At the LDA level, the (110) surface of Fe3Ni (Fm-3m) (7.9 Å film) shows a net magnetization of 2.15 Bohr magnetons per atom.
At the GGA-PBEsol level, NiSeTe(11-20) surface (P3m1, trigonal) (3.7 Å thick layer) shows a mean NN distance of 2.342 Å, a slab thickness between the outermost nuclei of 2.244 Å and a shortest interatomic distance d_min of 2.320 Å.
At the HSE06@PBE level, a two-dimensional crystal of MgO4Sn3 shows a calculated bandgap energy of 3.53 eV.
According to GGA-PBEsol, a two-dimensional crystal of Ge2S3Se has a cell length a of 3.439 Å, a lattice parameter b of 5.948 Å and a vertical distance between the top and bottom atoms of 2.927 Å.
According to GGA-PBEsol, a neutral As vacancy in GaAs (Cmc21) (under +1% of biaxial strain in the (10-10) plane, 32-atom cell) has an average nearest-neighbor outward relaxation at the defect site of -0.198 Å and a largest displacement of a host atom of 0.781 Å.
According to GGA-PBEsol, P substituting for Sn (PSn) (site 4 of 5) in SiSn5 (P-3m1, trigonal) (1 in every 30 substituted) has a cell length a of 4.481 Å, a c lattice constant of 21.94 Å, an average of the 4 shortest interatomic distances from the doping site of 2.519 Å and a volume change per atom of -1.176 %.
At the r2SCAN+D3(BJ) level, a two-dimensional crystal of GaIn5Se6 (Cm, monoclinic) (2 layers thick) shows a cleaving energy of 0.26 J/m².
At the SevenNet-l3i5+D3(BJ) (machine-learned potential) level, a sheet of GaGeTe (R-3m) (2 layers) shows a cleaving energy of 0.33 J/m².
At the GGA-PBE level, As2AuBa2Pt(11-20) surface (P-6m2, hexagonal) (6.7 Å thick layer) shows a calculated bandgap energy of 0.00 eV.
At the GGA-PBE level, Tc(001) surface (Fm-3m, cubic) (15.5 Å thick layer) shows a γ_surf of 2.98 J/m².
At the PBEsol+D3 level, HgSe3Sn (P3m1, trigonal) (remark: doubtful: it includes the strain energy of another functional's geometry) shows a ΔEf of -0.20 eV per atom.
At the HSE06@PBE level, a sheet of Bi3SbSe2Te4 (Pm) (2 layers) shows a calculated direct band gap of 0.797 eV.
According to rev-vdW-DF2, AlIn3N6Sc2 (Cm, monoclinic) has a CBM effective mass of 0.20 m₀.
At the GGA-PBE level, MnP-type PtSi shows a density of states within about 0.4 eV of the Fermi energy of 0.249 states/eV per atom.
According to GGA-PBE, AlInO3 (R3c, rhombohedral) (remark: without LO-TO splitting) has a highest phonon wavenumber at q = 0 (without LO–TO splitting) of 658 1/cm.
At the PBE+D3 level, O4PSb(010) surface (P2_1/m, monoclinic) (7.3 Å thick layer) shows a calculated bandgap energy of 3.86 eV.